Simulation summary

| Compound | Symmetry | Case | Method | Remark | net unpaired spin inside the atomic Voronoi polyhedron [electrons] |
|---|---|---|---|---|---|
| monoclinic HfO2 | P2_1/c | complex formed by aluminum on the hafnium site and yttrium on the hafnium site, charge -1, spin 1/2, about C1 symmetry, nucleus: Y with 7 O at 2.14 to 2.53 Å, part of the defect, 2.53 Å from the atom with the most spin | r2SCAN on HSE06 geometries | this charge is never the stable one | 0.009 |
| 4H-SiC | - | complex formed by aluminum on the silicon site and boron on the carbon site, 4H polytype, charge +1, spin 1/2, on the hexagonal site of Si and the quasi-cubic site of C, about Cs symmetry, nucleus: C with 4 Si at 1.89 to 1.91 Å, 2.85 Å from the atom with the most spin, mean of 2 alike | r2SCAN on HSE06 geometries | this charge is never the stable one; probably depends on the cell's size; a mean over unlike nuclei or directions | 0.033 |